Computed values

1. ordered Hf$_{1.5}$Zr$_{0.5}$CN [I4/mmm, tetragonal]: WC computed bandgap energy 0.00 eV
2. RuCuAl2 [P4/mmm], -2% biaxial strain in the (100) plane: DFT (PBE) DOS near E$_F$ (about ±0.2 eV) 0.304 states/eV per atom, avg. Fermi velocity v$_F$ 6.495 10⁵ m/s, elastic strain energy 8.054 meV per atom, avg. in-plane stress (+ = tension) -4.866 GPa
3. Sb$_4$Se$_3$SI$_4$ [Pm, monoclinic], uniaxial [100] strain of -2%: PBE+D3(BJ) computed bandgap energy 1.29 eV
4. Zn$_5$MgS$_6$ [Pmm2, orthorhombic]: DFT (PBEsol) E$_f$ -0.91 eV per atom